DFT results

Task: estimate the RPBE result for Mn interface diffusion at the Cu(111) ∥ α-Al2O3(0001) CSL interface (Al-terminated) (near-coincidence 13:4 cell, rotated through 13.9°, Al2O3 layer under -4.2% and -4.2% in-plane strain) (remark: the same calculation in r2SCAN missed its lab check; an idealized interface; the cell's two interfaces act on each other across the thin layer).
Answer: segregation energy, E_seg, with respect to the most stable bulk site in Cu (negative for attraction) -0.97 eV

Q: What does RPBE give for S diffusion along the coincidence interface of Cu(111) with N-terminated wurtzite AlN(000-1) (near-coincidence 13:9 cell, rotated through 13.9°, AlN layer under -2.2% and -2.2% in-plane strain) (remark: the same calculation in r2SCAN missed its lab check; an idealized interface; the cell's two interfaces act on each other across the thin layer)?
A: The segregation energy, E_seg, with respect to the most stable bulk site in Cu (negative for attraction) is -0.73 eV.

Q: What does DFT (r2SCAN) give for Mg diffusion along the coincidence interface of Cu(111) with C-terminated 3C-SiC(-1-1-1) (near-coincidence 13:9 cell, rotated through 13.9°, SiC layer under -1.4% and -1.4% in-plane strain) (remark: this method missed its lab check; an idealized interface)?
A: The segregation energy, E_seg, with respect to the most stable bulk site in Cu (negative for attraction) is -1.05 eV.

Task: estimate the DFT (r2SCAN) result for W at the Σ17 (410)[001] symmetric tilt CSL boundary in fcc Cu (solute coverage of 1.26 nm⁻²) (remark: this method missed its lab check).
Answer: most negative segregation energy among the sites, from the most stable site in bulk Cu (negative = attractive) -0.70 eV

Task: estimate the rev-vdW-DF2 result for Mg diffusion along the coincidence interface of Cu(111) with two sheets of graphene (lattice-matched at 12:13 surface cells with a 16.1° twist, mismatch strain of -1.5% and -1.5% taken up by graphene) (remark: the same calculation in r2SCAN missed its lab check; an idealized interface).
Answer: segregation energy, E_seg, with respect to the most stable bulk site in Cu (negative for attraction) -0.47 eV

Task: estimate the RPBE result for P diffusion along the coincidence interface of Cu(111) with bcc Ta(110) (surface cell ratio 14:10, misorientation 10.2°, Ta strain ε1 = 3.1%, ε2 = -2.7%) (remark: the same calculation in r2SCAN missed its lab check; an idealized interface).
Answer: segregation energy, E_seg, with respect to the most stable bulk site in Cu (negative for attraction) -1.22 eV